Simulation summary

## (101) face of α-cristobalite (SiO2) bearing 4.9 single silanols (≡Si–OH) per square nanometre, reaction O-H* + GeF4 → O-GeF3* + HF (first ligand exchange), 1.63 nm² cell
RPBE//r²SCAN+rVV10 results
remark: r2SCAN+rVV10 missed its lab check on barriers; the saddle covers only part of the step
barrier height ΔE‡ referenced to the adsorbed reactant state: 0.51 eV
transition-state energy relative to the separated reactants: 0.80 eV
overall barrier for reaction and desorption, taken as the largest uphill energy difference from any earlier to any later state: 0.80 eV